DFT results

C2H2 bound to hydroxylated monoclinic HfO2(-111), areal OH densities: terminal 2.3/nm², bridging 2.3/nm² (coverage 0.76 × 10¹⁴ cm⁻², molecular state) was studied in rev-vdW-DF2//r2SCAN+rVV10 (remark: not checked against measurements; a bond of the surface opens), where its electronic adsorption energy ΔE_ads, exothermic negative equals -0.52 eV.